- TaWN2 (space group Pmm2), +1% biaxial strain in the (010) plane: PBE longest distance from Ta to its first shell of neighbours 2.240 Å, strain normal to the (010) plane -0.613 %
- SmMn2Si2 (space group I4/mmm), -3% biaxial strain in (001), no Poisson relaxation: LDA net moment 1.65 μB/atom